Calculated properties

## K₂S₂ in P6̄2m
r2SCAN+rVV10 results
density: 1.98 g/cm³
energy above competing phases: -30 meV/atom
cohesive energy: 3.12 eV/atom
measured: density 1.973 g/cm³

## CuBe₃AlO₅ in P6₃mc, (112̄2) surface
r2SCAN+U results
remark: may be polar
surface energy: 1.9 J/m²

## Pd₂S₃ in Pmmn, neutral vacant S site
r2SCAN+rVV10 results
change of the net moment by a vacancy: 0.00 μB

## CaSc2TeO7 in Cmcm, interstitial Cl
r2SCAN, against HSE06's band edges results
defect's donor level, below the conduction-band bottom: 1.27 eV
defect's acceptor level, above the valence-band top: 2.64 eV
defect's deepest level, from the nearer band edge: 1.27 eV